First-principles data

When a (010)-oriented surface of Fe1 Ga3 N3 O9 Zn8 [P1, No. 1] is calculated with RPBE (remark: on the FeGaON side of (010), O next to Ga, H to N), the dissociation barrier of adsorbed H2O (RPBE) is 0.09 eV, the RPBE transition-state energy for H2O dissociation is -0.46 eV and the final-state energy EFS for H2O dissociation (adjacent fragments, RPBE) is -1.00 eV.